Simulation summary

Q: What does DFT-HSE06 give for a neutral P vacancy defect in SrLaPSe in R3m (periodic cell with 28 atoms)?
A: The calculated HOMO-LUMO gap is 0.000 eV.